Calculations on AgAuZnCl4 (space group I-4) with DFT-HSE06 (remark: doubtful: it includes the strain energy of another functional's geometry) yield an E_mix (ref. Ag2ZnCl4 and Au2ZnCl4, both I-42m) of 0.075 meV atom⁻¹.